Task: estimate the r2SCAN meta-GGA result for Hf$_{2}$ScMgN$_{4}$ (space group I$\bar{4}$m2).
Answer: density 8.90 g/cm³, energy above competing phases 4 meV/atom, cohesive energy 6.60 eV/atom and states at Fermi level 0.15 per eV per atom

Q: What does r2SCAN meta-GGA give for LaK$_{2}$Sb$_{3}$O$_{10}$ (space group Pnn2)?
A: The density is 5.50 g/cm³, the energy above competing phases is 67 meV/atom and the cohesive energy is 4.62 eV/atom.

Q: What does r2SCAN meta-GGA give for AlSi2C2N (space group P63mc)?
A: The density is 3.23 g/cm³, the energy above competing phases is 35 meV/atom and the cohesive energy is 6.20 eV/atom.

Task: estimate the r2SCAN meta-GGA result for Al$_{16}$AgNi$_{31}$Hf$_{16}$ (space group I$\bar{4}$3m).
Answer: density 9.73 g/cm³, energy above competing phases 31 meV/atom, cohesive energy 5.40 eV/atom and states at Fermi level 0.69 per eV per atom

Task: estimate the r2SCAN meta-GGA result for YPd5Hg4 (space group Cmmm).
Answer: density 12.67 g/cm³, energy above competing phases 62 meV/atom, cohesive energy 3.05 eV/atom and states at Fermi level 0.36 per eV per atom

Q: What does r2SCAN meta-GGA give for KTiON (space group P4/nmm)?
A: The density is 3.28 g/cm³, the energy above competing phases is -95 meV/atom and the cohesive energy is 5.42 eV/atom.

Q: What does HSE06 hybrid DFT give for AuGd$_{15}$Ca$_{8}$O$_{32}$ (space group R$\bar{3}$m)?
A: The density is 6.15 g/cm³ and the energy above competing phases is 100 meV/atom.

Q: What does r2SCAN meta-GGA give for indium(I) fluoride (InF) (space group Fm$\bar{3}$m)?
A: The density is 5.38 g/cm³, the energy above competing phases is 270 meV/atom and the cohesive energy is 3.23 eV/atom.

Task: estimate the r2SCAN meta-GGA result for PtTa (space group P4/nmm).
Answer: density 18.69 g/cm³, energy above competing phases 9 meV/atom, cohesive energy 7.50 eV/atom and states at Fermi level 0.42 per eV per atom

Q: What does r2SCAN meta-GGA give for Zn$_{3}$Ca$_{5}$Ge$_{4}$O$_{16}$ (space group P$\bar{1}$)?
A: The density is 4.21 g/cm³, the energy above competing phases is 18 meV/atom and the cohesive energy is 5.10 eV/atom.

Task: estimate the r2SCAN+rVV10 result for Mg34SiTe36 (space group Pm).
Answer: density 3.81 g/cm³, energy above competing phases 25 meV/atom and cohesive energy 3.17 eV/atom

Q: What does r2SCAN+rVV10 give for Cd$_{2}$HgTe$_{3}$ (space group Cc)?
A: The density is 6.46 g/cm³, the energy above competing phases is 4 meV/atom and the cohesive energy is 2.21 eV/atom.